DFT results

HSE06 predicts that interstitial Ti in monoclinic HfO2 (P21/c) (net spin 1 μB at charge +1 and 0 μB at charge 0) (remark: the spin is unsure; such energies were too low in their lab check) has a vertical absorption energy for exciting an electron from the defect at charge 0 to the conduction band of 1.59 eV.
HSE06 predicts that a Si vacancy in β-Si₃N₄ (overall spin moment 0 μB when the defect charge is -2, 1 μB when it is -3) (remark: a lower electronic state was found; such energies were too low in their lab check) has a vertical absorption energy for exciting an electron from the defect at charge -3 to the conduction band of 5.04 eV and an E_em for hole capture at q = -3 (vertical, if radiative) of 0.73 eV.
HSE06 predicts that Zr on Si's site in α-quartz SiO2 (P3221) (net spin 0 μB at charge 0 and 1 μB at charge -1) (remark: the same atoms are lower as another defect; such energies were too low in their lab check) has a vertical absorption energy for exciting an electron from the defect at charge -1 to the conduction band of 1.94 eV and an E_em for hole capture at q = -1 (vertical, if radiative) of 5.88 eV.
r2SCAN gives a Ru substitutional on Zr in baddeleyite (ZrO₂) (M_tot = 1 μ_B at q = -3, M_tot = 0 μ_B at q = -4, metastable state at q = -3) (remark: one charge is never the lowest (negative U); a lower electronic state was found; such energies were too low in their lab check) a vertical absorption energy for exciting an electron from the defect at charge -4 to the conduction band of 1.89 eV.